First-principles data

orthorhombic Sn₂PbSi in Pmm2 by PBE+D3(BJ) -> electronic DOS in a window of about ±0.4 eV centered on the Fermi energy 0.136 states/eV per atom
Hf2ZrS4Se2 in Cm by LDA (remark: doubtful: it includes the strain energy of another functional's geometry) -> mixing energy relative to Hf₃S₄Se₂ and Zr₃S₄Se₂ in the C2/m structure 1.271 meV/atom
orthorhombic ordered W₀.₈Mo₀.₂(010) slab in Fmmm, film 4.5 angstroms in thickness by PBEsol -> surface energy σ 3.4 J/m²
monoclinic YInGa₄Al₂N₈ in Cm by PBEsol -> average electron effective mass 0.18 m₀
A-type Y2O3 in P-3m1, (0001) surface, 5.9 Å film by r²SCAN (remark: doubtful: it includes the strain energy of another functional's geometry) -> surface energy σ 0.9 J/m² [expt.: Y2O3 (cubic, Ia-3): mean surface energy 1.66 J/m² (surface enthalpy)]
tetragonal MgPd₅P in P4/mmm, Cd_{Mg} center, 1 of 4 replaced by TPSS -> electronic DOS in a window of about ±0.4 eV centered on the Fermi energy 0.334 states/eV per atom
KGdO2 in R-3m, (11-20) surface, 3.5 Å film by PET-OMat-S (machine-learned potential) -> surface energy σ 0.7 J/m²
hexagonal Zn₂Mn₃O₈ in P6₃mc, neutral Vac_{O} center (next to 3 Mn), 26-atom supercell by PBE -> total spin magnetic moment of the cell 18 μB, maximum spin magnetic moment on a single atom 2.424 μB